Computed values

With DFT-PBE, we obtain for MgN4Si2Zn (P2_1, monoclinic) a lattice parameter a of 5.290 Å, a cell parameter along the b axis of 5.059 Å, a c-axis lattice parameter of 6.397 Å and an angle between the a and c axes of the conventional cell of 90.01 degrees.